| formula | symmetry | theory | volume per atom [Å3/atom] |
|---|---|---|---|
| monoclinic ordered Sb2Se0.5Te2.5 | #12 | PET-MAD-S 1.6+D3(BJ) (machine-learned potential) | 31.9 |